First-principles data

Crystal	Case	Functional	Remark	Result
N on O's site near the interface of amorphous HfO2 on amorphous InGa3Zn2O8	0.6 Å into the amorphous InGa3Zn2O8 from interface 1	TASK	one site in one model; the glass itself may hold the carrier; includes a wider rearrangement of the stack; the same calculation in HSE06 missed its lab check	transition level above valence band of amorphous InGa3Zn2O8 (+2/+1) 1.97 eV; transition level above valence band of amorphous InGa3Zn2O8 (+1/-1) 1.78 eV
near-interface O vacancy with 2 N substituted for 2 O beside it, for amorphous Al2O3 on amorphous InGa3Zn2O8	0.3 Å from interface 1 on the amorphous InGa3Zn2O8 side	HISS	one site in one model; a metastable level in HSE06; involves a charge at which two N have bonded as N2 or its anion; includes a wider rearrangement of the stack; the same calculation in HSE06 missed its lab check	transition level above valence band of amorphous InGa3Zn2O8 (+5/+4) 2.90 eV